DFT results

At the DLPNO-CCSD(T)/CBS//B3LYP-D4 plus ωB97M-V/SMD solvation level, the conversion of HCl and In(OH)₂(AsH₂)(H₂O) to AsH₃ and InCl(OH)₂(H₂O) in an aqueous medium (1 M in pure H2O, no dissociation, no explicit solvent waters) (remark: checked against only a few measurements) shows a Gibbs energy of reaction at 25 °C of -48.8 kJ/mol.
According to DD-r2SCAN, a Pb dopant on a Hf site in monoclinic HfO₂ (P2₁/c, No. 14) (net magnetization 0 μB (q = 0), 1 μB (q = -1)) (remark: one charge is never the lowest (negative U); such values missed their lab check) has a vertical emission energy if radiative (electron capture at charge 0) of 1.52 eV and a vertical photoionization energy (electron release from charge -1) of 3.98 eV.